First-principles data

According to SG4, Y₈FeSb₃TeSe₃ (C2/m, monoclinic) (remark: doubtful: it includes the strain energy of another functional's geometry) has a formation energy referenced to the R3̄m phases of Y₈FeSb₃Te₄ and Y₈FeSb₃Se₄ of 22.83 meV per atom.